Simulation summary

B3LYP-D4/C-PCM with 12 explicit outer waters predicts that the aqueous [Co(C4H5O6)(H2O)4]²⁺ ion (octahedral, singlet, ligand bound by 1 alcohol OH and 1 carboxyl O, protonated at alcohol O, carboxyl O and coordinated alcohol O; ligand, in any protonation state: L-tartrate) has an avg. d(Co–O_carboxyl) of 1.862 angstrom, an average of the Co–OH(alcohol) bond lengths of 1.903 angstrom, a mean Co–O(aqua) distance of 1.925 angstrom, a no. of H-bonds donated to outer H₂O of 9 and a number of H-bonds accepted by the solute from the outer waters of 4.